Calculated properties

* Zr-Ni-Cu compound Zr4NiCu (No. 97): DFT-LDA (remark: doubtful: it includes the strain energy of another functional's geometry) ΔHf -0.22 eV atom⁻¹
* barium lead chromium oxide (BaPbCr2O8) (No. 82): DFT (PBEsol) ΔHf -2.08 eV atom⁻¹
* Hf4In2BN (No. 164): optB88-vdW (remark: doubtful: it includes the strain energy of another functional's geometry) ΔHf -0.83 eV atom⁻¹
* Ti-V-Al compound TiVAl2 (No. 139): DFT (PBEsol) ΔHf -0.31 eV atom⁻¹
* La2IrPd (Fm-3m): r2SCAN meta-GGA ΔHf -0.76 eV atom⁻¹
* tin mercury sulfide (SnHg3S4) (No. 215): PET-OMat-S (machine-learned potential) ΔHf -0.13 eV atom⁻¹
* Ti-Co-Ni-Cu compound TiCoNiCu (No. 99): HSE06 hybrid DFT (remark: doubtful: it includes the strain energy of another functional's geometry) ΔHf -0.23 eV atom⁻¹
* Ti5NbCo4 (P4/mmm): r2SCAN meta-GGA ΔHf -0.33 eV atom⁻¹
* Mo3Ga2B2 (Immm): optPBE-vdW (remark: doubtful: it includes the strain energy of another functional's geometry) ΔHf 0.16 eV atom⁻¹
* Mo-Ni-Cu compound MoNiCu2 (No. 99): DFT-LDA (remark: doubtful: it includes the strain energy of another functional's geometry) ΔHf 0.05 eV atom⁻¹
* Ag3CuAl2 (P4mm): PET-OMAD-S (machine-learned potential) ΔHf -0.07 eV atom⁻¹
* Zr3Ni4Ge2Si2 (No. 71): PET-OMat-S (machine-learned potential) ΔHf -0.82 eV atom⁻¹
* PbBiAsO5 (No. 2): HSE06 hybrid DFT ΔHf -1.30 eV atom⁻¹
* InSb2S4Cl (No. 12): SevenNet-0+D3(BJ) (machine-learned potential) ΔHf -0.62 eV atom⁻¹
* strontium copper germanide (Sr3Cu2Ge3) (No. 63): r2SCAN meta-GGA ΔHf -0.50 eV atom⁻¹
* ordered Ta0.75Nb0.25Ni3 (No. 71): DFT (PBEsol) ΔHf -0.37 eV atom⁻¹
* Pb2InGa3O8 (R-3m): DFT (PBEsol) ΔHf -1.58 eV atom⁻¹
* ordered Mg0.5Cd2.5Ga (No. 38): DFT-LDA (remark: doubtful: it includes the strain energy of another functional's geometry) ΔHf 0.02 eV atom⁻¹
* titanium hafnium tantalum selenide (TiHfTaSe6) (No. 8): optB88-vdW (remark: doubtful: it includes the strain energy of another functional's geometry) ΔHf -1.14 eV atom⁻¹
* Hf-Ga-Bi compound Hf6GaBi2 (No. 189): MS1 ΔHf -0.33 eV atom⁻¹
* Ba2Cu3O5 (Cmmm): MACE-MPA-0 (machine-learned potential) ΔHf -1.53 eV atom⁻¹
* Sc3Se2S (No. 71): r2SCAN meta-GGA ΔHf -1.94 eV atom⁻¹
* Ir-Al compound Ir5Al6 (No. 71): r2SCAN meta-GGA ΔHf -0.99 eV atom⁻¹
* ThNp3O4Se4 (No. 107): MACE-MPA-0 (machine-learned potential) ΔHf -2.42 eV atom⁻¹
* ordered La2YSb1.5P0.5 (No. 38): vdW-DF-cx (remark: doubtful: it includes the strain energy of another functional's geometry) ΔHf -1.10 eV atom⁻¹
* ordered Hf0.5Zr0.5N (No. 59): HSE06 hybrid DFT (remark: doubtful: it includes the strain energy of another functional's geometry) ΔHf -1.78 eV atom⁻¹
* InGa2B2Sb5 (No. 160): r2SCAN meta-GGA ΔHf 0.20 eV atom⁻¹
* scandium indium tin fluoride (ScInSnF6) (No. 143), freestanding sheet, 1 layer: r2SCAN+rVV10 (remark: doubtful) ΔHf -3.01 eV atom⁻¹
* Bi7SbS12 (No. 6): TPSS (remark: doubtful: it includes the strain energy of another functional's geometry) ΔHf -0.38 eV atom⁻¹
* Au-Ag compound Au2Ag (No. 63): PET-OMAD-S (machine-learned potential) ΔHf -0.04 eV atom⁻¹
* Ta-W-Mo compound TaW3Mo8 (No. 71): HSE06 hybrid DFT (remark: doubtful: it includes the strain energy of another functional's geometry) ΔHf -0.06 eV atom⁻¹
* TiMoSe2Te2 (No. 12): vdW-DF2 ΔHf -0.50 eV atom⁻¹